At the PBE+D3(BJ) level, Cs2AuInBr6 (P4/mmm) (remark: doubtful: it includes the strain energy of another functional's geometry) shows a heat of formation of -1.27 eV/atom.
At the PET-OMat-S (machine-learned potential) level, ZrMoCN (R3m) shows a heat of formation of -0.77 eV/atom.
At the PBEsol level, Sn2ZrTiO6 (P4/mmm) shows a heat of formation of -2.31 eV/atom.
According to PBE, La2Ni5Cu5 (Pmmm) has a heat of formation of -0.25 eV/atom.
According to PBE, Ge6SnSe7 (I4/mmm) has a heat of formation of -0.23 eV/atom.
As measured, Li2SO3 (phase not stated) has a formation enthalpy of -281.3 kcal/mol (298 K). At the WC level, Li2SO3 (Cc) (remark: doubtful: it includes the strain energy of another functional's geometry) shows a heat of formation of -1.76 eV/atom.
At the SevenNet-0 (machine-learned potential) level, CuGe2SnO5 (P3m1) (remark: doubtful: it includes the strain energy of another functional's geometry) shows a heat of formation of -0.99 eV/atom.
At the PBE level, cubic rubidium lead bromide shows a heat of formation of -1.34 eV/atom.